Calculated properties

With HSE, we obtain for MgB2C2 (Pnnm, no. 58) a calculated band gap of 2.2 eV.
With r²SCAN, we obtain for Sr2InNbO6 (I4/m, no. 87) a magnetic moment of 0.0 μB per atom.
With r²SCAN, we obtain for Zn2SnS4 (I-42m) a calculated least direct gap of 2.18 eV.
Calculations on Ca8La8NiCo7Nb8O48 (P1, no. 1) with r2SCAN+U yield a volume of 12 Å³ per atom.
Calculations on the (021) surface of LiBa3Ru2O9 (Cmcm) with r²SCAN yield a surface energy of 0.8 J/m².
Calculations on Nb6Cr7 (R-3m, no. 166) with GGA-PBEsol yield a density of 8.21 g/cm³, an energy above competing phases of 37 meV/atom and a states at Fermi level of 1.01 per eV per atom.
Calculations on V3CAs (Cmcm, no. 63) with r²SCAN yield a bulk modulus of 201 GPa.
With r2SCAN+rVV10, we obtain for ScVSi (P4/nmm, no. 129) a formation energy of -0.7 eV per atom.
With the study of adsorption in BEEF-vdW (on RPBE's structures), we obtain for the (51-1) surface of Ag8CdAl2 (C2/m) (slab: large) a spread of the adsorption energy of H2O over BEEF-vdW's ensemble of 0.21 eV, a spread of the adsorption energy of NH3 over BEEF-vdW's ensemble of 0.21 eV and a spread of the adsorption energy of H2O less that of NH3 over BEEF-vdW's ensemble of 0.03 eV.
With r2SCAN+rVV10, we obtain for a Ba2Ga3Ge(211) slab (Pmm2, no. 25) a surface energy of 0.9 J/m².
With r²SCAN, we obtain for YSi2 (Cmcm, no. 63) a magnetic moment of 0.0 μB per atom.
Calculations on NaSn3Se6 (C2/m, no. 12) with r²SCAN yield a bulk modulus of 24 GPa.
With r2SCAN+rVV10, we obtain for Ba2ZnS3 (Pnma) an elongation of the equilibrium shape of 1.14, a flatness of the equilibrium shape of 1, a share of the equilibrium shape on its main form of face of 37 %, a formation energy of a 5 nm particle of -1.847 eV per atom and a sphericity of the equilibrium shape of 0.92.
Calculations on In3Se4 (R-3m, no. 166) with vdW-DF3-opt2 yield a magnetic moment of 0.0 μB per atom.
With r²SCAN, we obtain for Tl2Cu2SnTe4 (Ibam, no. 72) a magnetic moment of 0.0 μB per atom.
Calculations on Y3InS6 (Cmc21, no. 36) with TASK yield a calculated excess of the least direct gap over the band gap in TASK of 0.20 eV.
With r²SCAN, we obtain for Ta2WBe2 (P4/mbm, no. 127) a density of 13.94 g/cm³, an energy above competing phases of -22 meV/atom, a cohesive energy of 6.54 eV/atom and a states at Fermi level of 0.40 per eV per atom.
Calculations on Sb4As2Se3 (P-3m1, no. 164) with r2SCAN+rVV10 yield a volume of 27 Å³ per atom.
Calculations on Zn3BeO4 (I-42m, no. 121) with r2SCAN+rVV10 yield a density of 5.44 g/cm³, an energy above competing phases of 35 meV/atom and a cohesive energy of 4.49 eV/atom.
Calculations on an isolated Os solute atom in Ru5Si3 (Pbam, no. 55) with r²SCAN yield a heat of solution of Os on Si's site of -0.05 eV, a heat of solution of Os on Si's site at saturation of -0.01 eV and a change of volume by one atom of Os on Si's site of 3.9 Å³.
With r²SCAN, we obtain for Zr2Al3C4 (P63/mmc, no. 194) a formation energy of -0.6 eV per atom.
Calculations on Hf5O2 (C2/c, no. 15) with r²SCAN yield a volume of 16 Å³ per atom.
With r²SCAN, we obtain for LiTmCu4 (F-43m, no. 216) a shear modulus of 36 GPa and a Young's modulus of 96 GPa.
Calculations on ScIn3Se6 (R3) with r²SCAN yield a shear modulus of 22 GPa and a Young's modulus of 60 GPa.